DFT results

PBE0-D3(BJ) run on gas-phase reaction Zn(SiH3)Cl → ZnCl + SiH3 finished: Zn-Si distance to the leaving ligand in the reactant = 2.327 Å, total Wiberg-Mayer bond order to the leaving ligand = 0.76, relaxed force constant of the bond that breaks = 145 N/m, Bader charge on the leaving ligand in the reactant = 0.02 e, electronic dissociation energy to unrelaxed fragments = 298 kJ/mol